formula & symmetry & case & method & volume [Å³/atom] \\
\hline
Zr$_2$Ni$_2$ZnGe & Amm2 & -2% uniaxial strain along [010] & PBE & 15 \\